Simulation summary

monoclinic BiSbS2O6F2 [Pm, #6] | GGA-PBEsol (remark: doubtful: the cell and its end members may not have kept one structure) | mixing enthalpy with respect to P21/m BiSO3F and P21/m SbSO3F 4.927 meV/atom
orthorhombic TaCuAl [Imma, #74] | EAM (force field) (remark: doubtful: it relaxed to a cell whose proportions differ from the given one's by over 8%) | B0 122 GPa
rhombohedral InGaPSb [R3m, #160] | GGA-PBEsol | cell volume per atom 27.0 A^3/atom
cubic Ta3Ni [Pm-3n, #223] | GGA-PBEsol (remark: doubtful: the average over energy may be far from the value at the Fermi level itself, and can even change the other way) | average DOS within approximately ±0.4 eV of the Fermi level 1.008 states/eV per atom
orthorhombic SRO (SrRuO3) [Imma, #74] | PET-OMat-S (machine-learned potential) (remark: without LO-TO splitting) | top zone-centre optical mode 620 cm^-1
rhombohedral Cd5SSe3Te [R3m, #160], +1.2% uniaxial strain parallel to [11-20] | GGA-PBEsol | cell volume per atom 28.6 A^3/atom
monoclinic Sr2Zn4AlInSi2 [C2, #5] | MACE-MPA-0 (machine-learned potential) | arithmetic mean of the Voigt and Reuss shear moduli 34.16 GPa | Hill-averaged Young's modulus 84.97 GPa | highest Γ-point phonon frequency of the simulation cell 304.4 cm^-1 | mixing enthalpy with respect to Imm2 SrZn2AlSi and Imm2 SrZn2InSi 0.280 meV/atom | Voigt-Reuss-Hill Poisson ratio ν_VRH 0.243 | longitudinal sound velocity vl (polycrystalline) 4.472 km s⁻¹
MgCdSc8Zr2 [I4/mmm] | DFT-LDA (remark: doubtful: it includes the strain energy of another functional's geometry) | formation enthalpy -0.02 eV per atom
orthorhombic magnesium fluoride (MgF2) [Pbcn, #60] | r²SCAN | calculated density 3.258 g cm⁻³ | mean nearest-neighbour distance 1.958 angstrom | length of lattice vector a 4.564 angstrom | lattice parameter b 5.534 angstrom | lattice parameter c 5.028 angstrom | closest interatomic contact involving magnesium 1.958 angstrom [experiment: MgF2 (sellaite, P42/mnm): density = 3.15 g/cm³ (298 K)]
tetragonal Hf3ScTi4As4 [I4mm, #107] | r²SCAN | average DOS within approximately ±0.4 eV of the Fermi level 0.522 states/eV per atom
orthorhombic Ti3InB4 [Pmmm, #47] | HSE | average DOS within approximately ±0.2 eV of the Fermi level 0.276 states/eV per atom | arithmetic mean of the Voigt and Reuss shear moduli 154.7 GPa | Hill-averaged Young's modulus 362.4 GPa | Voigt-Reuss-Hill Poisson ratio ν_VRH 0.171 | longitudinal sound velocity vl (polycrystalline) 8.232 km s⁻¹ | aggregate shear-wave velocity VS 5.185 km s⁻¹
CsRbSr2Bi2 [P4mm] | HSE | cell volume per atom 49.6 A^3/atom
monoclinic BaAgBiTe3 [P2_1/m, #11], with the lattice vectors of BaAgBiSe3 | r²SCAN | mean nearest-neighbour distance 2.967 angstrom | mean first-shell distance at the Te site 3.118 angstrom
inverse Heusler Fe2CoGe | r²SCAN | formation enthalpy -0.10 eV per atom
Cs3RbCu2AsP [Pm] | GGA-PBEsol (remark: doubtful) | mean high-frequency relative permittivity 7.231 | zero-frequency electronic refractive index (directional average) 2.689
Hf2Se4I3Br [P1] | r2SCAN+D3(BJ)-ATM | conduction-band effective mass 0.75 mₑ